According to r2SCAN+SOC, substitutional Ge on the Al site (GeAl) in triclinic Ag2AlTeSe4 (space group P1, triclinic) (site fraction 1/4) has a density of states within about 0.4 eV of the Fermi level of 0.364 states/eV per atom. At the r2SCAN+SOC level, Sr2Rh3Sn (space group R-3m) shows a density of states within about 0.4 eV of the Fermi level of 0.591 states/eV per atom. According to r2SCAN, cubic Eu2Hf2O7 (space group Fd-3m, cubic) has a density of states within about 0.4 eV of the Fermi level of 0.189 states/eV per atom, a spin polarisation near the Fermi level of 98.85 % and a largest spin moment on one atom of 5.910 μB. At the AM05 level, substitutional Ag on the Zn site (AgZn) (next to 4 Al and 8 Zn) in tetragonal Zn3Al (space group P4/mmm, tetragonal) (site fraction 1/24) shows a density of states within about 0.4 eV of the Fermi level of 0.295 states/eV per atom.